DFT results

formula, space group, case, method, result
YBiO2I2, "P4mm, tetragonal", "biaxial ε_∥ = +3%, (001) plane", MACE-MPA-0+D3(BJ) (machine-learned potential), "energy relative to the unstrained cell 17.09 meV/atom; mean in-plane stress, positive in tension 3.638 GPa"
BaS3, "Aea2, orthorhombic", "+2.4% uniaxial deformation along [010], cell otherwise fixed", OFR2, "energy relative to the unstrained cell 2.397 meV/atom; uniaxial stress, positive in tension 1.286 GPa"
beta-Si3N4, "P6_3/m, hexagonal", [0001]–[11-20] shear strain: +1.12%, PET-OMAD-S (machine-learned potential), energy relative to the unstrained cell 0.341 meV/atom; shear stress 0.943 GPa
Li3SbS4, P-43m, "+1% biaxial strain in the (001) plane, other dimensions held", DFT (r2SCAN), "energy relative to the unstrained cell 0.923 meV/atom; mean in-plane stress, positive in tension 0.666 GPa"
Al2Se5, "C2/m, monoclinic", "-3% uniaxial deformation along [010], cell otherwise fixed", SevenNet-0+D3(BJ) (machine-learned potential), "energy relative to the unstrained cell 5.877 meV/atom; uniaxial stress, positive in tension -2.587 GPa"
ScZrCoZn, P4mm, +1.5% shear strain between [001] and [100], PET-OMat-S (machine-learned potential), energy relative to the unstrained cell 0.481 meV/atom; shear stress 0.588 GPa
InGa4P3As2, R3m, "+1.5% uniaxial strain along [11-20], other dimensions held", SevenNet-0+D3(BJ) (machine-learned potential), "energy relative to the unstrained cell 1.614 meV/atom; uniaxial stress, positive in tension 1.554 GPa"
GaAl4N2P3, "I-4m2, tetragonal", "biaxial ε_∥ = -3.6%, (001) plane", DFT-PBEsol, "energy relative to the unstrained cell 20.68 meV/atom; mean in-plane stress, positive in tension -6.061 GPa"
In3GaSe4, "R3m, rhombohedral", "ε_[11-20] = -1.6%, uniaxial", rVV10, "energy relative to the unstrained cell 1.301 meV/atom; uniaxial stress, positive in tension -0.897 GPa"
BiSeBr, "P2_1/m, monoclinic", [010]–[100] shear strain: +2.25%, rVV10, energy relative to the unstrained cell 0.400 meV/atom; shear stress 0.174 GPa
ZrGeO4, "Cmmm, orthorhombic", "under biaxial strain of +1.6% in the (010) plane, other dimensions fixed", rigid-ion Morse (force field), "energy relative to the unstrained cell 12.91 meV/atom; mean in-plane stress, positive in tension 11.20 GPa"
epsilon-InSe, -, [1-100]–[0001] shear strain: +3.38%, PET-OMAD-S+D3(BJ) (machine-learned potential), energy relative to the unstrained cell 1.475 meV/atom; shear stress 0.482 GPa
SnCd4Se5, "I-4, tetragonal", "biaxial ε_∥ = +1%, (001) plane", r²SCAN+rVV10+SOC, "energy relative to the unstrained cell 0.512 meV/atom; mean in-plane stress, positive in tension 0.269 GPa"
Sc2GaAlN4, "P4/mmm, tetragonal", "biaxial ε_∥ = -2.4%, (001) plane", DFT-PBEsol, "energy relative to the unstrained cell 18.15 meV/atom; mean in-plane stress, positive in tension -12.33 GPa"
CuAu-ordered CuInS2, -, "biaxial ε_∥ = -1%, (001) plane", PET-MAD-S 1.6+D3(BJ) (machine-learned potential), "energy relative to the unstrained cell 0.907 meV/atom; mean in-plane stress, positive in tension -0.698 GPa"
SrCaAuSb, "F-43m, cubic", "ε_[100] = +1.5%, uniaxial", r²SCAN+rVV10, "energy relative to the unstrained cell 0.999 meV/atom; uniaxial stress, positive in tension 0.785 GPa"